Calculated properties

InGaZnO4 (IGZO), O PKA, layered, Ga/Zn-ordered structure, axes b < a < c, bonded to 3 In and 1 Zn, 182-atom cell at 0 K, kicked along [-0.74 1 -0.52], 51° from pointing at a bonded neighbour, on a line that passes 0.7 Å from the Ga atom 3.8 Å ahead, one trajectory after a recoil of 17.2 eV
functional: r²SCAN molecular dynamics
remark: may be off, as a trajectory didn't conserve energy well
In–In distance of closest approach in the simulation cell: 3.08 Å
d_min(In–O) reached in the cell: 1.76 Å
d_min(In–Zn) reached in the cell: 2.98 Å
O–O distance of closest approach in the simulation cell: 1.33 Å
d_min(O–Zn) reached in the cell: 1.62 Å
Zn–Zn distance of closest approach in the simulation cell: 2.82 Å

wurtzite AlN (space group P63mc), interstitial N next to interstitial N, charge +1, spin 1/2, about C1 symmetry, nucleus: Al with 5 N at 1.78 to 2.28 Å, 2.28 Å from the atom with the most spin
functional: DD-PBE0 on HSE06 geometries
remark: the isotropic part lacks core polarization
isotropic component of the aluminum-27 hyperfine interaction: 20.6 MHz
²⁷Al anisotropic hyperfine constant b (A∥ = a + 2b): 1.95 MHz

hexagonal lanthanum oxide, Si_La-O_i complex, charge 0, spin 1/2, about C1 symmetry, nucleus: La with 7 O at 2.37 to 2.72 Å, 2.49 Å from the atom with the most spin
functional: HSE06 hybrid DFT
remark: this charge is never the stable one
net spin within the atom's Voronoi cell: 0.018 electrons
PAW-sphere s spin population of the atom: 0.002 electrons
atomic p spin population ρp (PAW sphere): 0.011 electrons
atomic d spin population ρd (PAW sphere): 0.002 electrons
f-projected spin magnetization within the atom's PAW sphere: 0.002 electrons

Ge(111), with one H on each top Ge atom, etch step (*Ge)SiF3 → *GeF + SiF2(g) (SiF2 leaving), 1.25 nm² cell
functional: r²SCAN+rVV10
dipole moment change Δμz per cell (z pointing out of the surface, after minus before the step, any volatile product removed): 0.05 e Å

SiHCl3 adsorbed on Si-terminated CoSi2(111) precovered with 5.4 Co per nm², A = 1.12 nm²
functional: optB88-vdW//rev-vdW-DF2
remark: the same calculation in rev-vdW-DF2 missed its lab check on clean surfaces; it may split as it lands; it binds differently on the clean surface
shift in adsorption energy vs. the clean surface (positive if weaker): -0.52 eV

W on Mo's site in free-standing monolayer MoS2 (2H) under 2% biaxial compression
functional: rev-vdW-DF2
remark: a lower bound, as the guest's own compounds aren't counted; not checked against measurements
defect formation energy in the neutral charge state, Mo-rich limit, bulk bcc W as the W reservoir: 0.18 eV
defect formation energy in the neutral charge state, S-rich limit, bulk bcc W as the W reservoir: -2.46 eV

amorphous Ga-Zn mixed oxide with a molar Ga-to-Zn ratio of 2:1, O atom (bonded to 2 Ga and 1 Zn; 3.83 Å from the defect) at interstitial H (charge +1; as a hydroxyl; nearest metals Ga at 2.4 Å, Zn at 2.5 Å, Ga at 2.5 Å, Ga at 2.6 Å and Zn at 3.3 Å)
functional: LAK on r²SCAN geometries
remark: such values missed their lab check; a learned potential made the glass
C_Q (e²qQ/h) of ¹⁷O: 4.99 MHz

4H-silicon carbide, Tc_Si defect, 4H, charge +1, S=1, k-site Si, nearly C_3v-symmetric
functional: DD-PBE0 on HSE06 geometries
total spin-up minus spin-down population of the C atoms: 0.22 electrons
total spin-up minus spin-down population of the Si atoms: 0.28 electrons
total spin-up minus spin-down population of the Tc atoms: 1.50 electrons

SiH3N(CH3)2* dissociation to SiH2N(CH3)2* + H* on the (10-12) face of Si-terminated NbSi2 carrying 3.9 CH3O per nm², A = 1.53 nm²
functional: r²SCAN+rVV10//rev-vdW-DF2
remark: the same calculation in rev-vdW-DF2 missed its lab check on clean surfaces' barriers; an adsorbed state may be short-lived; the layer rearranges into a higher form than its reference, and a lower one may exist
activation energy (Ea) relative to the adsorbed reactant state: 0.01 eV

intermediate species in the vapor-phase ligand exchange of TaH(CH3)2Cl2 with AlH3 producing TaH2(CH3)Cl2 and AlH2(CH3), S = 0, new bonds formed and old bonds not yet broken
functional: ωB97X-D3(BJ)
entropy change from the isolated reactants at 298 K and 1 bar: -159.2 J/(mol K)
Ta–Al bond length (additional bond between the reactants): 2.77 Å
Mayer bond index of the additional Ta–Al bond joining the two reactants: 0.39
Hirshfeld fragment charge (first reactant): 0.10 e

gas-phase protolysis MoH2Cp2 + HBr → MoHCp2Br + H2
functional: ωB97X-D3(BJ)
Mo-Br distance (new bond, first product): 2.60 Å
Mayer bond order of the new Mo-Br bond in the first product: 0.81
partial atomic charge (Hirshfeld) on Mo in product 1: 0.42 e
length of the hydrogen–hydrogen bond formed in the second reaction product: 0.76 Å
MBO(H–H) for the new bond in product 2: 1.00

NiAl (space group Pm-3m), kink in the step along [1-11] on the (110) surface, unreconstructed, from the vicinal (6 5 -2) surface with kinks 8.3 Å apart and terraces 7.7 Å wide, the sort of kink that has 0.5 more Al atoms than the crystal and its terraces would have, mean over the Ni atoms with 10 neighbours within 2.98 Å
functional: DFT (PBEsol)
outward relaxation perpendicular to the vicinal surface relative to the bulk-terminated position: -0.12 Å
mean bond strain with respect to the bulk crystal: -2.0 %
centre of the occupied d band (εd − EF): -1.96 eV